orthorhombic Sm₂Li₂Ge₃ [Cmcm, #63], (001) face, LiGe-terminated, with Sm₂Ge beneath / r2SCAN meta-GGA / work function φ: 3.62 eV